crystal  method  shortest O–Cu bond length between adsorbate and surface [angstrom]  longest C–H bond in the adsorbed species [angstrom]  C-C bond length of the adsorbed species [angstrom]  intra-adsorbate C–O bond length [angstrom]
CH3C(O)O on the (111) surface of copper  rev-vdW-DF2  1.98  1.10  1.51  1.27